DFT results

compound  system  theory  remark  mean bond length of H2O bound to 1 cation (at the polarization's negative face) [Å]  mean Bader charge of H2O bound to 1 cation (at the polarization's negative face) [e]
unsupported (001) nanosheet comprising 2 cationic layers of orthorhombic Pca21-Hf0.5Zr0.5O2  polar axis along c, alternating Hf and Zr planes, 2 H2O adsorbed on each surface and 1 H⁺ transferred from the positive to the negative surface per 26 Å² cell  r²SCAN+rVV10  not checked against measurements  2.29  -0.01